Calculated properties

Crystal; Case; Method; Remark; Density of states N(E) averaged over approximately E_F ± 0.2 eV [states/eV per atom]
Ru2MnTa3; (110) film, about 9 Å thick; PBEsol; doubtful; 0.854